DFT results

r2SCAN predicts that B₂NiTi₂ (Cmmm) has an average DOS within approximately ±0.2 eV of the Fermi level of 0.611 states/eV per atom.
PBEsol+D3 gives lithium indium sulfide (R3̄m) a calculated direct band gap of 1.702 eV. As measured, LiInS2 (Pna21) has a band gap of 3.57 eV (298 K).